Q: What does r²SCAN give for Os2Si2U (I4/mmm) (ISPIN = 1)?
A: The K0 is 218 GPa.

Q: What does r2SCAN+U give for Rb7Mn8F23 (Amm2)?
A: The K0 is 63 GPa.

Q: What does r2SCAN+rVV10 give for tungsten trioxide (WO3) (I222)?
A: The K0 is 53 GPa.
As measured, WO3 (P21/c) has a bulk modulus of 27 GPa.

Task: estimate the GGA-PBE result for B6Co2MoV (Amm2).
Answer: K0 300 GPa

Task: estimate the r²SCAN result for calcium magnesium oxide (CaMgO2) (R-3m).
Answer: K0 136 GPa

Task: estimate the r2SCAN+rVV10 result for β-Ga2O3 (C2/m).
Answer: K0 186 GPa
In the lab, Ga2O3 (C2/m) shows a bulk modulus of 202 GPa (β).

Q: What does r2SCAN+rVV10 give for BaFeS2 (C2/c)?
A: The K0 is 48 GPa.

Task: estimate the r²SCAN result for CaIr3In4 (P4/mmm).
Answer: K0 116 GPa

Task: estimate the GGA-PBE result for terbium metaborate (TbB3O6) (R3).
Answer: K0 163 GPa

Task: estimate the r²SCAN result for ordered Ta0.25Nb0.75 (Pm-3n).
Answer: K0 179 GPa

Q: What does r²SCAN give for Sc2In3 (P4/m)?
A: The K0 is 69 GPa.

Q: What does r²SCAN give for CuOPTh (P4/nmm)?
A: The K0 is 146 GPa.

Task: estimate the GGA-PBE result for B2NiSc (Pnma).
Answer: K0 173 GPa

Task: estimate the r²SCAN result for CoIr4OsTa2 (P4/mmm).
Answer: K0 318 GPa

Task: estimate the r²SCAN result for Au2Ti (I4/mmm) (ISPIN = 1).
Answer: K0 170 GPa

Q: What does r²SCAN give for ordered LaPtAs0.5P0.5 (P-3m1)?
A: The K0 is 116 GPa.

Task: estimate the r2SCAN+rVV10 result for BiMg (P-3m1).
Answer: K0 36 GPa

Q: What does r²SCAN give for Lu2Ni3 (Cmce)?
A: The K0 is 119 GPa.

Task: estimate the r2SCAN+rVV10 result for neodymium tantalate (NdTaO4) (P21/c).
Answer: K0 162 GPa

Task: estimate the r²SCAN result for Be3Co2 (P-3m1) (ISPIN = 1).
Answer: K0 143 GPa

Task: estimate the r²SCAN result for Al9Co3Er2 (Cmcm).
Answer: K0 123 GPa

Task: estimate the r²SCAN result for AlCOSc (R-3m).
Answer: K0 185 GPa

Task: estimate the r2SCAN+rVV10 result for C8CsP (C2/m).
Answer: K0 37 GPa

Task: estimate the r2SCAN+rVV10 result for AgBiTe2 (P3m1).
Answer: K0 49 GPa